First-principles data

r²SCAN+rVV10, against HSE06's band edges gives a H interstitial (H_i) in W2Se3S [#62] a donor ionization energy ΔED from the conduction band edge of 0.35 eV, an ionization energy of the deepest defect level, measured from the nearer band edge of 0.35 eV and an E_f(H_i⁺, EF = E_VBM) of 1.03 eV.
DFT (r2SCAN) gives the TiTaVCo3Ge2Bi (010) surface [#8] (no spin) a specific surface energy of 2.25 J/m².
DFT (r2SCAN) gives Rb3Rh3Sn4O14 [#1] a computed band-gap energy of 1.88 eV.
DFT (r2SCAN) gives the Li3Ta5V3Fe3Co5Si8 (20-25) surface [#160] (no spin) (remark: may be polar) a specific surface energy of 2.50 J/m².